DFT results

When Zr2In (P63/mmc) is calculated with vdW-DF-C09 (remark: without LO-TO splitting), the top zone-centre optical mode is 207 1/cm.
When InMnGaF₆ (P312, no. 149) (-3% biaxial strain in the (0001) plane) is calculated with r²SCAN, the lowest zone-centre optic mode frequency (negative when imaginary) is 47.21 1/cm.
We ran EAM (force field) on TaPt (P4/mmm) (remark: doubtful: it relaxed to a cell whose proportions differ from the given one's by over 8%; without LO-TO splitting) and found that its top zone-centre optical mode is 136 1/cm.
We ran mTASK on In3GaSb4 (Pmm2) (remark: doubtful: the gap is so narrow that the bands may be inverted) and found that its electron effective mass m* is 0.02 m0.
We ran LDA on Cs2ScAlTe4 (C2) and found that its reciprocal of the direction-averaged inverse hole effective mass is 0.830 m0 and its enthalpy of mixing ΔH_mix from the C2/c end members CsAlTe₂ and CsScTe₂ is -24.24 meV/atom.
When Sc₂HfGa₅ (I4mm, no. 107) is calculated with optB88-vdW, the electronic density of states near the Fermi level (within about 0.2 eV) is 0.484 states/eV per atom.
When wurtzite magnesium telluride is calculated with WC (remark: doubtful: it includes the strain energy of another functional's geometry), the energy relative to zinc blende is -1.80 meV/atom.
We ran optB88-vdW on Ba₂SrNa (P4mm, no. 99) and found that its E_f is 0.03 eV/atom.
When Ca₂ZrSnN₄ (P2/m, no. 10) is calculated with r²SCAN, the lowest zone-centre optic mode frequency (negative when imaginary) is 87.82 1/cm.
When CuAgB₂S₄ (I4̄, no. 82) is calculated with r²SCAN, the one-third of the trace of the high-frequency dielectric tensor is 7.458, the direction-averaged n(0) is 2.731 and the optical anisotropy Δn (ne − no) is -0.097.
When CdHg₄S₃Te₂ (Cm, no. 8) is calculated with SG4, the maximum zone-centre phonon frequency ω_max of the modelled cell is 274.7 1/cm.
When BaZn₂GaSi (I4mm, no. 107) is calculated with TM (remark: doubtful: the cell isn't fully relaxed), the calculated energy gap is 0.00 eV.